rev-vdW-DF2 run on substitutional P at the Ti site 0.6 Å below the Si/Ti-terminated C54-TiSi2(131) surface, axis convention a < b < c, P relaxes away from the substitutional site (remark: run without spin, though it may be magnetic; metastable, as the impurity lies lower away from the site) finished: height of P above the clean surface's top atoms = -0.10 Å, displacement of P from the lattice site = 1.11 Å, distance from P to the nearest Si = 2.19 Å, Bader charge of P = -1.34 e, largest displacement of a host atom = 0.97 Å
rev-vdW-DF2 run on P in place of one Si atom 0.6 Å below the Ni-terminated δ-Ni2Si(100) surface, axes b < a < c finished: height of P above the clean surface's top atoms = -0.08 Å, displacement of P from the lattice site = 0.56 Å, distance from P to the nearest Ni = 2.18 Å, Bader charge of P = -0.25 e, largest displacement of a host atom = 0.23 Å
rev-vdW-DF2 run on one P-for-Si substitution 4.1 Å deep in NbSi2(10-12) with Si termination finished: height of P above the clean surface's top atoms = -4.16 Å, displacement of P from the lattice site = 0.03 Å, distance from P to the nearest Nb = 2.52 Å, distance from P to the nearest Si = 2.61 Å, Bader charge of P = -0.92 e, largest displacement of a host atom = 0.09 Å
rev-vdW-DF2 run on P in place of one Si atom 1.9 Å below the Co/Si-terminated CoSi2(110) surface finished: height of P above the clean surface's top atoms = -1.88 Å, displacement of P from the lattice site = 0.02 Å, distance from P to the nearest Co = 2.20 Å, Bader charge of P = -0.21 e, largest displacement of a host atom = 0.12 Å
rev-vdW-DF2 run on one P atom filling a single Ru vacancy 1.3 Å beneath the Al-terminated (100) facet of RuAl (remark: run without spin, though it may be magnetic; metastable, as the impurity lies over 1 eV lower away from the site) finished: height of P above the clean surface's top atoms = -1.66 Å, displacement of P from the lattice site = 0.54 Å, distance from P to the nearest Al = 2.40 Å, distance from P to the nearest Ru = 2.48 Å, Bader charge of P = -1.23 e, largest displacement of a host atom = 0.29 Å
rev-vdW-DF2 run on P in place of one N atom 2.4 Å below the N-terminated ε-TaN(10-11) surface finished: height of P above the clean surface's top atoms = -2.30 Å, displacement of P from the lattice site = 0.12 Å, distance from P to the nearest Ta = 2.26 Å, distance from P to the nearest N = 2.75 Å, Bader charge of P = -1.07 e, largest displacement of a host atom = 0.29 Å
rev-vdW-DF2 run on P-substituted Ti5Si3(0001) (one Si replaced in the terminating Si/Ti plane) finished: height of P above the clean surface's top atoms = -0.07 Å, displacement of P from the lattice site = 0.09 Å, distance from P to the nearest Ti = 2.48 Å, Bader charge of P = -1.52 e, largest displacement of a host atom = 0.07 Å
rev-vdW-DF2 run on P-substituted IrAl(110) (one Al replaced in the terminating Al/Ir plane) finished: height of P above the clean surface's top atoms = 0.01 Å, displacement of P from the lattice site = 0.01 Å, distance from P to the nearest Ir = 2.51 Å, Bader charge of P = -0.02 e, largest displacement of a host atom = 0.12 Å
rev-vdW-DF2 run on P in place of one Al atom 4.3 Å below the Al/Rh-terminated RhAl(110) surface finished: height of P above the clean surface's top atoms = -4.31 Å, displacement of P from the lattice site = 0.01 Å, distance from P to the nearest Rh = 2.43 Å, Bader charge of P = -0.03 e, largest displacement of a host atom = 0.11 Å
rev-vdW-DF2 run on subsurface phosphorus occupying an interstitial position in W(110), most stable subsurface site at depths of 2.15 to 4.3 Å, 1.8 P per nm² finished: height of P above the clean surface's top atoms = -4.31 Å, distance from P to the nearest W = 2.12 Å, Bader charge of P = -0.94 e
rev-vdW-DF2 run on subsurface interstitial P under the Al/Sc-terminated Al3Sc(111) surface, 1.1 P atoms/nm², most stable site 2.15 to 4.3 Å deep (remark: a host atom moved far off its site; metastable, as a structure with a displaced host atom lies over 1 eV lower) finished: height of P above the clean surface's top atoms = -4.28 Å, distance from P to the nearest Al = 2.27 Å, distance from P to the nearest Sc = 2.77 Å, Bader charge of P = -2.46 e
rev-vdW-DF2 run on Si-terminated tetragonal MoSi2(112) with subsurface interstitial P, 1.2 P atoms/nm², lowest-energy site within 2.15 Å below the surface (remark: a host atom moved far off its site; metastable, as a structure with a displaced host atom lies over 1 eV lower) finished: height of P above the clean surface's top atoms = -1.85 Å, distance from P to the nearest Si = 2.20 Å, distance from P to the nearest Mo = 2.25 Å, Bader charge of P = -1.35 e